With PBEsol, we obtain for PdNb3 (Pm-3n) (at the lattice parameters of V3Pd) a lowest optical phonon at the zone centre (negative if imaginary) of 102.4 cm⁻¹.

Calculations on NiAs-type SnPt with rVV10 yield a lowest optical phonon at the zone centre (negative if imaginary) of 64.30 cm⁻¹.

Calculations on AlInZrHf (P4mm) with HSE06 yield a lowest optical phonon at the zone centre (negative if imaginary) of 92.03 cm⁻¹.

Calculations on NiCuMo2 (Pmm2) with PET-OMat-S (machine-learned potential) yield a lowest optical phonon at the zone centre (negative if imaginary) of 46.79 cm⁻¹.